Computed values

## junction between Si and Ge, (110) orientation, at the in-plane lattice constant of Si0.75Ge0.25
HSE06 + SOC results
electron barrier from the first layer into the second: 0.338 eV
hole barrier from the first layer into the second: -0.958 eV
computed first layer's gap: 1.05 eV
computed second layer's gap: 0.432 eV
experiment: the interface of Si with Ge: conduction band offset = 0.222 eV (in size, 298 K, n-Ge on p-Si heterojunction, capacitance-voltage), valence band offset = 0.74 eV (in size, Ge grown on Si, not strain-free)

## In0.5Al0.0625Ga0.4375As/Al0.3125Ga0.6875As0.9375Sb0.0625 on InP(001)
HSE06 + SOC results
electron barrier from the first layer into the second: 0.405 eV
hole barrier from the first layer into the second: -0.104 eV
computed first layer's gap: 0.742 eV
computed second layer's gap: 1.04 eV

## junction between GaN and In0.1875Ga0.8125N, (0001) orientation, at the in-plane lattice constant of GaN
HSE06 + SOC results
electron barrier from the first layer into the second: -0.535 eV
computed first layer's gap: 3.22 eV
computed second layer's gap: 2.39 eV

## In0.5625Ga0.4375As/InAs0.8125P0.1875 on InP(001)
HSE06 + SOC results
electron barrier from the first layer into the second: -0.0554 eV
hole barrier from the first layer into the second: -0.0349 eV
computed first layer's gap: 0.601 eV
computed second layer's gap: 0.511 eV

## In0.375Ga0.625As0.125Sb0.875/In0.625Al0.375As0.5Sb0.5 on GaSb(001)
HSE06 + SOC results
electron barrier from the first layer into the second: 0.0563 eV
hole barrier from the first layer into the second: 0.427 eV
computed first layer's gap: 0.300 eV
computed second layer's gap: 0.784 eV

## β-Ga2O3/β-Al1.5In0.5O3 on β-Ga2O3(−201)
a dielectric-dependent hybrid + SOC results
electron barrier from the first layer into the second: 1.01 eV
computed first layer's gap: 5.05 eV
computed second layer's gap: 6.11 eV

## junction between In0.6875Al0.3125As and In0.5Ga0.5Sb, (001) orientation, at the in-plane lattice constant of GaSb
HSE06 + SOC results
electron barrier from the first layer into the second: 0.404 eV
hole barrier from the first layer into the second: -0.781 eV
computed first layer's gap: 0.704 eV
computed second layer's gap: 0.328 eV

## junction between In0.125Ga0.875As0.125Sb0.875 and In0.3125Al0.625Ga0.0625Sb, (001) orientation, at the in-plane lattice constant of GaSb
HSE06 + SOC results
electron barrier from the first layer into the second: 0.647 eV
hole barrier from the first layer into the second: 0.145 eV
computed first layer's gap: 0.404 eV
computed second layer's gap: 1.20 eV

## junction between NaSbO3 and PbTi0.25Ge0.75O3, (001) orientation, at the in-plane lattice constant of SrTiO3
a dielectric-dependent hybrid + SOC results
remark: this method failed a lab check: barrier for electrons
electron barrier from the first layer into the second: 1.06 eV

## junction between In0.3125Ga0.6875As and In0.5Al0.5As, (001) orientation, at the in-plane lattice constant of In0.25Ga0.75As
HSE06 + SOC results
electron barrier from the first layer into the second: 0.446 eV
hole barrier from the first layer into the second: 0.237 eV
computed first layer's gap: 0.809 eV
computed second layer's gap: 1.49 eV

## junction between β-Al0.75In0.25GaO3 and β-Al1.25In0.5Ga0.25O3, (010) orientation, at the in-plane lattice constant of β-Al1.25In0.5Ga0.25O3
a dielectric-dependent hybrid + SOC results
electron barrier from the first layer into the second: -0.101 eV
computed first layer's gap: 5.50 eV
computed second layer's gap: 5.59 eV

## junction between In0.3125Ga0.6875As0.75Sb0.25 and In0.5625Al0.4375As0.6875Sb0.3125, (001) orientation, at the in-plane lattice constant of InP
HSE06 + SOC results
electron barrier from the first layer into the second: 0.410 eV
hole barrier from the first layer into the second: 0.0430 eV
computed first layer's gap: 0.495 eV
computed second layer's gap: 0.948 eV

## GaSb/In0.25Al0.6875Ga0.0625As on AlAs0.55Sb0.45(001)
HSE06 + SOC results
electron barrier from the first layer into the second: -0.122 eV
hole barrier from the first layer into the second: 1.16 eV
computed first layer's gap: 0.650 eV
computed second layer's gap: 1.69 eV

## junction between MgTe and MgSe0.25Te0.75, (001) orientation, at the in-plane lattice constant of CdTe
HSE06 + SOC results
electron barrier from the first layer into the second: -0.263 eV
hole barrier from the first layer into the second: 0.0175 eV
computed first layer's gap: 2.93 eV
computed second layer's gap: 2.69 eV

## ZnTe/MgS on Zn0.575Cd0.425Se(001)
HSE06 + SOC results
electron barrier from the first layer into the second: -0.244 eV
hole barrier from the first layer into the second: 2.54 eV
computed first layer's gap: 2.02 eV
computed second layer's gap: 4.32 eV

## junction between In0.125Ga0.875As and InP, (001) orientation, at the in-plane lattice constant of In0.5Ga0.5As
HSE06 + SOC results
electron barrier from the first layer into the second: 0.183 eV
hole barrier from the first layer into the second: 0.554 eV
computed first layer's gap: 0.657 eV
computed second layer's gap: 1.39 eV

## junction between AlP and Al0.375Ga0.625As0.6875Sb0.3125, (001) orientation, at the in-plane lattice constant of GaAs
HSE06 + SOC results
electron barrier from the first layer into the second: 0.659 eV
hole barrier from the first layer into the second: -1.22 eV
computed first layer's gap: 1.89 eV
computed second layer's gap: 1.32 eV

## InAs/In0.1875Al0.4375Ga0.375As0.25Sb0.75 on InP(001)
HSE06 + SOC results
electron barrier from the first layer into the second: 1.15 eV
hole barrier from the first layer into the second: -0.423 eV
computed first layer's gap: 0.319 eV
computed second layer's gap: 1.05 eV

## junction between In0.375Ga0.625N and Al0.5625Ga0.4375N, (0001) orientation, at the in-plane lattice constant of Mg0.125Zn0.875O
HSE06 + SOC results
electron barrier from the first layer into the second: 1.51 eV
computed first layer's gap: 1.88 eV
computed second layer's gap: 3.95 eV

## Ge0.875Sn0.125/Si0.15625Ge0.84375 on Si0.25Ge0.75(001)
HSE06 + SOC results
electron barrier from the first layer into the second: 0.139 eV
hole barrier from the first layer into the second: 0.420 eV
computed second layer's gap: 0.899 eV

## In0.8125Ga0.1875As/AlAs0.125Sb0.875 on InAs(001)
HSE06 + SOC results
electron barrier from the first layer into the second: 1.33 eV
hole barrier from the first layer into the second: -0.0931 eV
computed first layer's gap: 0.262 eV
computed second layer's gap: 1.50 eV

## junction between In0.5Ga0.5As and AlAs, (110) orientation, at the in-plane lattice constant of In0.49Ga0.51As
HSE06 + SOC results
electron barrier from the first layer into the second: 0.718 eV
hole barrier from the first layer into the second: 0.422 eV
computed first layer's gap: 0.685 eV
computed second layer's gap: 1.83 eV

## junction between In0.5Ga0.5As0.9375P0.0625 and In0.625Al0.375As0.25P0.75, (001) orientation, at the in-plane lattice constant of InP
HSE06 + SOC results
electron barrier from the first layer into the second: 0.632 eV
hole barrier from the first layer into the second: 0.402 eV
computed first layer's gap: 0.698 eV
computed second layer's gap: 1.73 eV

## junction between Zn0.4375Cd0.5625Se and MgS0.5Se0.5, (001) orientation, at the in-plane lattice constant of InP
HSE06 + SOC results
electron barrier from the first layer into the second: 1.12 eV
hole barrier from the first layer into the second: 0.986 eV
computed first layer's gap: 1.68 eV
computed second layer's gap: 3.79 eV